Computed values

Calculations on cubic La1 Pt4 Sr1 (F4̄3m) with r2SCAN yield an avg. Bader vol. (Sr) of 16.2 Å3, an avg. Bader vol. (La) of 20.1 Å3 and an avg. Bader vol. (Pt) of 20.8 Å3.

Calculations on rhombohedral Al7 Au3 Dy1 (R3̄c) with r2SCAN yield an interband imaginary permittivity ε″ at 0.5 eV of 20, an interband imaginary permittivity ε″ at 0.75 eV of 18, an interband imaginary permittivity ε″ at 1 eV of 25, an interband imaginary permittivity ε″ at 1.25 eV of 31, an interband imaginary permittivity ε″ at 1.5 eV of 29 and an interband imaginary permittivity ε″ at 2 eV of 32.

Calculations on hexagonal Au1 Rh1 Sc1 (P6₃/mmc) with r2SCAN yield a CIE 1976 lightness of 80, a color coordinate a* of 1, a color parameter b* of 1 and a CIELAB chroma C* of 2.

Calculations on cubic Ga1 Mo1 Ti1 V1 (F4̄3m) with r2SCAN yield a formation energy per atom of -0.3 eV/atom.